Calculated properties

Compound  System  Functional  Remark  Result
a-In–Ga–Zn–O with cation ratio In:Ga:Zn = 1:3:2  O atom (bonded to 2 Ga and 1 Zn; 3.60 Å from the defect) at an O vacancy (charge +2; the missing O was bonded to 2 Ga; nearest metals Ga at 1.6 Å, Ga at 2.7 Å, Zn at 2.8 Å, Ga at 3.1 Å and In at 3.5 Å)  r2SCAN meta-GGA  not checked against measurements; a learned potential made the glass; includes a lasting rearrangement of the glass; without the cell's charged background, about 0.2 eV higher per unit of positive charge; with the core hole its sign may differ  initial-state O 1s core-level binding energy shift relative to the O average in the defect-free film 0.28 eV; O 1s binding energy shift without final-state effects, relative to the same atom in the absence of the defect 0.29 eV
SiO2(101) (α-cristobalite) with a surface hydroxyl density of 4.9 nm⁻² in the form of single silanols  etch step (*O)3Si(OH) + HF(g) + NH3(g) → (*O)3SiF + H2O(g) + NH3(g) (HF replacing OH, with NH3 as the proton's relay), A = 1.63 nm² per surface cell  r2SCAN+rVV10  not checked against measurements; a proton is already shared or passed in the adsorbed state; other bonds change too  ΔEco-ads of the two molecules prior to reaction (negative means binding) -1.86 eV